Simulation summary

[PBE+D3(BJ)] In2Ga2Se3Te (P3m1) (remark: doubtful: the gap is so narrow that the bands may be inverted): electron effective mass m* = 0.06 m_e
[LDA] CaH12O6I2 (P321), on the lattice of CaH12O6Br2: electron effective mass m* = 0.38 m_e
[PBEsol] hexagonal ordered W0.5Mo0.5O2 (P-6m2): electron effective mass m* = 0.64 m_e
[r2SCAN] tetragonal Y3Si6N11 (P4bm), under 4.5 GPa: electron effective mass m* = 1.91 m_e
[PBE+D3(BJ)] rhombohedral ordered CdI1.5Cl0.5 (R-3m), +1.6% (0001) biaxial strain, out-of-plane dimension fixed: electron effective mass m* = 0.48 m_e
[PW91] La2ScAlO6 (I4/m): electron effective mass m* = 0.73 m_e
[LDA] cubic indium(III) fluoride (Pm-3m): electron effective mass m* = 0.41 m_e
[PBEsol] tetragonal ordered Hf0.75Zr0.25O2 (P-42m), uniaxially strained by -3% along [001]: electron effective mass m* = 0.77 m_e
[GLLB-SC] Hf3Si3N8 (Pm), on the lattice of Ge3Si3N8 (remark: doubtful): electron effective mass m* = 0.92 m_e
[r2SCAN] cubic potassium hexachlorostannate(IV) (Fm-3m), ε = +2.4% along [110], all other strain components zero: electron effective mass m* = 0.42 m_e
[PBE] sinoite (disilicon dinitride oxide), (010) biaxial strain, ε = +2.4%: electron effective mass m* = 0.45 m_e
[LDA] MoS2, sheet, -2.4% biaxial strain in its plane: electron effective mass m* = 0.72 m_e